{"compound": "SiSe2", "space_group": "P21/c", "system": "Bi substituting for Se (site 2 of 4), 1 in 16", "method": "TASK", "net spin moment of the cell [μB]": 1, "largest spin moment on one atom [μB]": 0.335}
{"compound": "tetragonal AgCuHgSiSe4", "space_group": "I-4", "system": "substitutional Bi on the Hg site, 1 out of 4", "method": "r2SCAN+D3(BJ)", "remark": "doubtful: the moment doesn't fit the electron count, so bands are partly filled on this k-mesh", "net spin moment of the cell [μB]": 0.555, "largest spin moment on one atom [μB]": 0.196}
{"compound": "RuSn", "space_group": "Pm-3m", "system": "neutral Sn vacancy, 32-atom cell", "method": "MS-PBEl", "net spin moment of the cell [μB]": 0.001, "largest spin moment on one atom [μB]": 0.000}
{"compound": "monoclinic Mn4SnO8", "space_group": "C2/m", "system": "substitutional P on the O site (site 2 of 3), 1 out of 16", "method": "PBEsol", "remark": "not the ground state; doubtful: the moment doesn't fit the electron count, so bands are partly filled on this k-mesh", "net spin moment of the cell [μB]": 32.5, "largest spin moment on one atom [μB]": 4.171}
{"compound": "L12 NbRu3", "space_group": "Pm-3m", "system": "Mn substituting for Nb, 1 in 8", "method": "PBEsol", "remark": "doubtful", "net spin moment of the cell [μB]": 0.550}
{"compound": "HfO2", "space_group": "Pca21", "system": "Sc substituting for Hf, 1 in 8", "method": "PBEsol", "net spin moment of the cell [μB]": 0.969, "largest spin moment on one atom [μB]": 0.190}
{"compound": "lithium niobate-type zinc metagermanate", "system": "substitutional Rh on the Ge site, 12.5% Rh-doped", "method": "PBEsol", "net spin moment of the cell [μB]": 1, "largest spin moment on one atom [μB]": 0.484}
{"compound": "monoclinic PbGeI4", "space_group": "C2/m", "system": "substitutional Al on the Pb site, 25% Al-doped", "method": "r2SCAN+rVV10", "net spin moment of the cell [μB]": 1, "largest spin moment on one atom [μB]": 0.444}
{"compound": "indium monophosphide (InP)", "system": "substitutional Mo on the In site, 1 out of 16", "method": "r2SCAN", "remark": "doubtful: a missing or small moment may come from starting with too little spin, or none", "net spin moment of the cell [μB]": 1, "largest spin moment on one atom [μB]": 0.644}
{"compound": "Ga6Al2N5P3", "space_group": "Pm", "system": "C substituting for P (site 1 of 3), 1 in 6", "method": "PBEsol+D3", "remark": "doubtful", "net spin moment of the cell [μB]": 0.047, "largest spin moment on one atom [μB]": 0.011}
{"compound": "Sc3In3Al2N8", "space_group": "P3m1", "system": "neutral In vacancy, 32-atom cell", "method": "PBEsol", "net spin moment of the cell [μB]": 1, "largest spin moment on one atom [μB]": 0.580}
{"compound": "monoclinic iron(III) oxide bromide (FeOBr)", "space_group": "P2/c", "system": "neutral interstitial O, 24-atom simulation cell", "method": "r2SCAN+rVV10", "net spin moment of the cell [μB]": 0.000, "largest spin moment on one atom [μB]": 3.844}